Computed values

| Crystal | Space group | System | Theory | Remark | Result | experimental value |
|---|---|---|---|---|---|---|
| face-centered cubic Pd | - | - | DFT-PBEsol | - | elastic modulus C44 76.34 GPa | C44 71.2 GPa (0 K, adiabatic) |
| InAl₂P₂As | P3m1 | - | DFT-PBE | doubtful | mean high-frequency relative permittivity 9.824; long-wavelength index of refraction (isotropic average) 3.134 | - |
| Ta₂NbPS₁₀ | Pmm2 | - | SevenNet-l3i5 (machine-learned potential) | without LO-TO splitting | highest optical phonon frequency at Γ 391 cm-1 | - |
| Bi₅SbTe₉ | - | two-dimensional (2D) nanosheet, -0.5% equibiaxial in-plane strain | PBEsol+D3(BJ) | - | electron band mass 0.09 m₀ | - |
| TiWN2 | R-3m | at 3 GPa | DFT-PBEsol | - | mean atomic volume 9.6 Å³ per atom | - |
| LiMgPdAu | F-43m | - | DFT-PBEsol | doubtful | minimum optical phonon frequency ω_min at the Γ point (imaginary modes negative) 138.0 cm-1 | - |
| Sr₂RuSnO₆ | I4/m | - | hybrid DFT (HSE06) | - | maximum spin magnetic moment on a single atom 1.573 μB | - |
| CoCu | Cmmm | - | DFT (LDA) | - | mean atomic volume 10.5 Å³ per atom | - |
| 2H-SiC | - | under biaxial strain of +0.75% in the (0001) plane | DFT-PBEsol | - | minimum optical phonon frequency ω_min at the Γ point (imaginary modes negative) 253.7 cm-1 | - |
| IrNiGe2 | Pmc21 | - | DFT (LDA) | - | density of states N(E) averaged over approximately EF ± 0.2 eV 0.309 states/eV per atom | - |
| HfVO₄ | Pc | - | DFT-PBE | doubtful: it includes the strain energy of another functional's geometry | formation energy per atom -3.04 eV per atom | - |
| MoPtSe₂Te₂ | - | two-dimensional (2D) nanosheet | DFT (r2SCAN) | doubtful: a missing or small moment may come from starting with too little spin, or none | work function 4.53 eV | - |
| InGa₃Se₄ | P3m1 | - | rVV10 | - | formation energy per atom -0.52 eV per atom | - |
| ZrTaVSi₆ | P2 | under uniaxial strain of +0.75% in the [010] direction | DFT-PBE | - | mean atomic volume 14.8 Å³ per atom | - |
| Ba₃NAs | Pm-3m | under uniaxial strain of +0.5% in the [111] direction | DFT-PBEsol | - | strain energy Es 0.114 meV per atom; σ (uniaxial, tension positive) 0.300 GPa | - |
| BiGa3Al2N6 | P3m1 | - | PET-MAD-S 1.6 (machine-learned potential) | - | minimum optical phonon frequency ω_min at the Γ point (imaginary modes negative) 45.13 cm-1 | - |